DFT results

According to SevenNet-0 (machine-learned potential), a Bi_Nb center in M-fergusonite lutetium orthoniobate (1 in 4) has a ΔE_sub of 6.82 eV.
According to SG4, P substituting for Sb (site 3 of 3) in In2Ga2AsSb3 (space group Pm) (1 in 12) (remark: doubtful: it includes the strain energy of another functional's geometry) has a ΔE_sub of -0.38 eV.
According to DFT (LDA), a N_O center (site 2 of 3) in Ag6ClF3Mo2O7 (space group P3m1, no. 156) (1 in 14) (remark: doubtful: it includes the strain energy of another functional's geometry) has a ΔE_sub of 3.33 eV.
According to r2SCAN+SOC, N substituting for C (next to 6 Ti) in Ti2Mo2C3 (space group R-3m) (1 in 12) has a ΔE_sub of -2.20 eV.
At the DFT-HSE06 level, a Ga_Rh center in RhTi2 (space group I4/mmm, no. 139) (1 in 9) shows a ΔE_sub of 1.68 eV.
At the DFT-HSE06 level, an Au_Cd center in As4BeCdSi2 (space group I-4, no. 82) (1 in 4) (remark: doubtful: it includes the strain energy of another functional's geometry) shows a ΔE_sub of 1.05 eV.
At the DFT-r2SCAN level, a S_Te center in CdCu2GeSe3Te (space group Cm, no. 8) (1 in 4) shows a ΔE_sub of -0.58 eV.
At the DFT-HSE06 level, a Mn_Au center in AuBiRb2 (space group Cmcm, no. 63) (1 in 8) shows a ΔE_sub of 1.09 eV.
At the mBEEF level, an Ag_In center in In2Mg6Pt (space group P31m, no. 157) (1 in 12) (remark: doubtful: it includes the strain energy of another functional's geometry) shows a ΔE_sub of -0.08 eV.
According to DFT-HSE06, a Mo_Cr center in Al5Cr (space group C2/c, no. 15) (1 in 6) has a ΔE_sub of -2.12 eV.
At the r2SCAN+SOC level, an In_Si center in dihafnium silicide (Hf2Si) (space group I4/mcm, no. 140) (1 in 8) (remark: doubtful: it includes the strain energy of another functional's geometry) shows a ΔE_sub of 2.39 eV.
At the PET-OMat-S (machine-learned potential) level, an In_Zn center (next to 4 S) in Mg2S3SeZn2 (space group R3m, no. 160) (1 in 8) shows a ΔE_sub of 1.10 eV.
At the MACE-MPA-0+D3(BJ) (machine-learned potential) level, a Hg_Al center in Al2As4Ba2Ca (space group P-1, no. 2) (1 in 8) shows a ΔE_sub of 0.90 eV.
According to DFT-r2SCAN, an As_Si center (site 2 of 3) in Ni2Si3V (space group R3m, no. 160) (1 in 12) has a ΔE_sub of 0.81 eV.
According to DFT-r2SCAN, a Zn_Al center (next to 4 N) in Al3AsN2 (space group P6_3mc, no. 186) (1 in 24) has a ΔE_sub of 0.65 eV.
At the DFT-HSE06 level, Pb substituting for Sn in PdAgSn4 (space group P4/mmm) (1 in 16) shows a ΔE_sub of 0.13 eV.